First-principles data

GGA-PBEsol run on In2 Mg6 Zn1 (#189) finished: wavenumber of the lowest-lying optical phonon at the Brillouin zone centre (negative if imaginary) = 53.12 cm^-1